Computed values

Within r2SCAN ΔSCF on r2SCAN+rVV10 geometries, a surface W atom (bonded to 10 W, and to N of the adsorbate; level with the adsorbate-free surface's top heavy atom) beside reacted trisilylamine (split into H8NSi3 (on W) and H (on W)) on bare W(110) (coverage 0.88 per nm²) (remark: its lab check passed, but had no case like this; other products may be lower) is found to have a core-level W 4f7/2 binding energy (from the Fermi level, calibrated to one measured line) of 31.32 eV, a core-level W 4f7/2 binding-energy shift (relative to the substrate's own line) of -0.07 eV, an initial-state part of the W 4f7/2 shift (relative to the substrate's own line) of 0.02 eV and a final-state (screening) part of the W 4f7/2 shift (relative to the substrate's own line) of -0.09 eV.